GaN, aluminum–iron defect pair (AlGa–FeGa), total magnetic moment 5 μB for q = 0 and 4 μB for q = -1 / DFT (r2SCAN) (remark: one charge would lose its carrier to a band; such values missed their lab check) / free-to-bound emission linewidth at 0 K (hole capture in charge state -1) 0.43 eV
substrate-free ZrO₂ film 6 cation layers thick, cut parallel to the (101) plane of the tetragonal P42/nmc crystal, Miller-indexed on a 3.6 × 3.6 × 5.2 Å cell, no adsorbates, 1 La and 1 F on Zr and O sites respectively per 45 Å² cell in the first subsurface cation layer / one-shot HSE06 on r2SCAN+rVV10 orbitals and geometries (remark: the same calculation in r2SCAN+rVV10 missed its lab check) / La segregation energy with respect to the middle of the slab (negative values favour segregation) -0.428 eV per La